{"compound": "complex of scandium and an adjacent fourfold-coordinated vacancy in HfO2 with Δμ(O) set to −3 eV", "method": "r2SCAN (Freysoldt)", "remark": "Fermi level 2 eV below the conduction edge", "formation energy [eV]": 2.95}